Simulation summary

## Ba5Sr4 in I4/mmm, neutral missing Sr atom, 27-atom cell, Ba-rich
GGA-PBEsol results
defect formation energy: 0.95 eV

## Y2CrCo2Al in C2/m
PET-OMat-S (machine-learned potential) results
remark: doubtful: the cell and its end members may not have kept one structure
energy of mixing from Y2Cr3Al and Y2Co3Al in the R-3m structure: 15.46 meV/atom